DFT results

[r2SCAN+rVV10] ZrO₂:Ba (Pca2₁, 3.12% cation-site substitution, 1.56% of O sites vacant for charge balance), (001) thin film, in-plane biaxial strain +3%, one Zr₃₁BaO₆₃ quasirandom supercell, homogeneous ferroelectric switching along the Pbcm path in which O²⁻ penetrates the cation planes (remark: this method missed its lab check; real films switch at far lower fields): intrinsic coercive field from the path's steepest slope (forward) = 13.8 MV/cm, intrinsic coercive field from the path's steepest slope (backward) = 13.8 MV/cm
[r2SCAN+rVV10] polar orthorhombic (Pca21) ZrO₂ with Y on 6.25% of the cation sites and Ta on 6.25% of the cation sites, zero pressure, single Zr₂₈Y₂Ta₂O₆₄ SQS realization, uniform (no nucleation or domain walls) switching via Pbcm with through-plane O displacement past the cations (remark: this method missed its lab check; real films switch at far lower fields): intrinsic coercive field from the path's steepest slope (forward) = 13.8 MV/cm, intrinsic coercive field from the path's steepest slope (backward) = 13.9 MV/cm
[PBEsol] polar orthorhombic (Pca21) Hf0.5Zr0.5O2 with Y on 6.25% of the cation sites, Ce on 3.12% of the cation sites and compensating vacancies on 1.56% of the O sites, stress-free, one quasi-random Zr15Hf14Y2CeO63 cell, uniform polarization reversal with the polar and spacer layers swapping roles (remark: the same calculation in r2SCAN+rVV10 missed its lab check; real films switch at far lower fields): intrinsic coercive field from the path's steepest slope (forward) = 10.2 MV/cm, intrinsic coercive field from the path's steepest slope (backward) = 6.8 MV/cm
[LDA] Ge-doped polar orthorhombic Hf₀.₅Zr₀.₅O₂ (Pca2₁) with Ge on 9.38% of cation sites, stress-free, single Zr₁₅Hf₁₄Ge₃O₆₄ special quasirandom structure, collective polarization reversal through the nonpolar tetragonal intermediate (remark: the same calculation in r2SCAN+rVV10 missed its lab check; real films switch at far lower fields): intrinsic coercive field from the path's steepest slope (forward) = 12.2 MV/cm, intrinsic coercive field from the path's steepest slope (backward) = 10.9 MV/cm
[r2SCAN] gallium-doped wurtzite Al₀.₆₇Sc₀.₃₃N (16.7% of cation sites), (0001) epitaxial film, biaxial strain of +3%, alloy modelled by one Al₂₄Sc₁₆Ga₈N₄₈ SQS, spatially uniform P reversal passing through hexagonal BN-like layers (remark: the same calculation in r2SCAN+rVV10 missed its lab check; real films switch at far lower fields): intrinsic coercive field from the path's steepest slope (forward) = 13.7 MV/cm, intrinsic coercive field from the path's steepest slope (backward) = 13.5 MV/cm
[r2SCAN+rVV10] Hf₀.₅Zr₀.₅O₂:Y (Pca2₁, 6.25% cation-site substitution, 1.56% of O sites vacant for charge balance), (001) epitaxial film, biaxial strain of -1%, alloy modelled by one Hf₁₅Zr₁₅Y₂O₆₃ SQS, spatially uniform switching where the spacer layers turn polar and the polar layers turn into spacers (remark: this method missed its lab check; real films switch at far lower fields): intrinsic coercive field from the path's steepest slope (forward) = 10.8 MV/cm, intrinsic coercive field from the path's steepest slope (backward) = 8.3 MV/cm
[PBEsol] wurtzite GaN alloyed with Sc at 16.7% of cation sites, where Sc-containing and Sc-free basal cation planes alternate, zero stress, Ga₄₀Sc₈N₄₈ supercell, homogeneous polarization switching via the layered hexagonal phase (remark: the same calculation in r2SCAN+rVV10 missed its lab check; real films switch at far lower fields): intrinsic coercive field from the path's steepest slope (forward) = 31.8 MV/cm, intrinsic coercive field from the path's steepest slope (backward) = 31.8 MV/cm
[PBEsol] polar orthorhombic (Pca2_1) ZrO₂, Sn on 6.25% of cation sites, uncompensated O vacancies on 1.56% of O sites, stress-free, single Zr₃₀Sn₂O₆₃ special quasirandom structure, collective polarization reversal through the nonpolar tetragonal intermediate (remark: the same calculation in r2SCAN+rVV10 missed its lab check; real films switch at far lower fields): intrinsic coercive field from the path's steepest slope (forward) = 7.4 MV/cm, intrinsic coercive field from the path's steepest slope (backward) = 4.8 MV/cm
[LDA] indium-doped wurtzite GaN (25% of cation sites), fully relaxed, one Ga₃₆In₁₂N₄₈ SQS, uniform switching through the layered hexagonal (P6_3/mmc) structure (remark: the same calculation in r2SCAN+rVV10 missed its lab check; real films switch at far lower fields): intrinsic coercive field from the path's steepest slope (forward) = 38.2 MV/cm, intrinsic coercive field from the path's steepest slope (backward) = 37.7 MV/cm
[r2SCAN] Ge-doped polar orthorhombic ZrO₂ (Pca2₁) with Ge on 3.12% of cation sites, stress-free, single Zr₃₁GeO₆₄ special quasirandom structure, collective polarization reversal through the nonpolar tetragonal intermediate (remark: the same calculation in r2SCAN+rVV10 missed its lab check; real films switch at far lower fields): intrinsic coercive field from the path's steepest slope (forward) = 7.1 MV/cm, intrinsic coercive field from the path's steepest slope (backward) = 7.1 MV/cm
[LDA] Hf₀.₅Zr₀.₅O₂:Ga (Pca2₁, 6.25% cation-site substitution, 1.56% of O sites vacant for charge balance), (111) thin film, in-plane biaxial strain -1%, one Hf₁₅Zr₁₅Ga₂O₆₃ quasirandom supercell, homogeneous ferroelectric switching along the Pbcm path in which O²⁻ penetrates the cation planes (remark: the same calculation in r2SCAN+rVV10 missed its lab check; real films switch at far lower fields): intrinsic coercive field from the path's steepest slope (forward) = 16.5 MV/cm, intrinsic coercive field from the path's steepest slope (backward) = 15.3 MV/cm
[r2SCAN] indium-doped wurtzite GaN (33.3% of cation sites), (0001) epitaxial film, biaxial strain of +1%, alloy modelled by one Ga₃₂In₁₆N₄₈ SQS, spatially uniform P reversal passing through hexagonal BN-like layers (remark: the same calculation in r2SCAN+rVV10 missed its lab check; real films switch at far lower fields): intrinsic coercive field from the path's steepest slope (forward) = 37.4 MV/cm, intrinsic coercive field from the path's steepest slope (backward) = 38.0 MV/cm